| formula | case | functional | remark | ⁶⁷Zn quadrupole coupling C_Q (eQV_zz/h) [MHz] |
|---|---|---|---|---|
| amorphous phase of InGaZnO4 (3 K/ps quench) | Zn atom (bonded to 4 O; 3.99 Å from the defect) at an O vacancy (charge +2; the missing O was bonded to 2 In and 2 Ga; nearest metals Ga at 2.0 Å, Ga at 2.3 Å, In at 2.5 Å, In at 2.5 Å and Ga at 3.0 Å) | LAK on r2SCAN geometries | such values missed their lab check; a learned potential made the glass | -15.2 |